Computed values

| formula | space group | method | result |
|---|---|---|---|
| ZnPdEu | Pnma, orthorhombic | r2SCAN | magnetisation 1.32 T; spin polarisation at Fermi level 42 % |
| V3MnSe8 | P6_3mc, hexagonal | r2SCAN | magnetisation 0.28 T; spin polarisation at Fermi level 67 % |
| CrV5P6O24 | P1, triclinic | r2SCAN+U | magnetisation 0.027 T |
| Zn2LiK3F9 | P-3m1, trigonal | r2SCAN | magnetisation 0.061 T; spin polarisation at Fermi level -100 % |
| Np2Ce2N7 | Fd-3m, cubic | r2SCAN | magnetisation 0.076 T |
| Am2O2I | C2/m, monoclinic | r2SCAN | magnetisation 1.34 T; spin polarisation at Fermi level 100 % |
| TiCu3S4 | P-43m, cubic | r2SCAN | magnetisation 0.059 T; spin polarisation at Fermi level -60 % |
| Ba6PtAu | P-31c | r2SCAN | magnetisation 0.014 T; spin polarisation at Fermi level 2 % |
| ZnPd2Ni | I4/mmm, tetragonal | r2SCAN | magnetisation 0.23 T; spin polarisation at Fermi level -75 % |
| PuLa2Rb3Se6 | C2/m, monoclinic | r2SCAN+rVV10 | magnetisation 0.15 T |
| CuRhF6 | P-31c | r2SCAN | magnetisation 0.26 T |
| CoZrSi | Pnma, orthorhombic | r2SCAN | magnetisation 0.21 T; spin polarisation at Fermi level 15 % |